Simulation summary

Q: What does r²SCAN+U give for Ar<sub>2</sub>FeScF<sub>6</sub> (space group Fm-3m)?
A: The formation enthalpy is -2.62 eV atom⁻¹.

Task: estimate the DFT (r2SCAN) result for GdPt<sub>2</sub>Ge<sub>2</sub> (space group I4/mmm).
Answer: formation enthalpy -0.85 eV atom⁻¹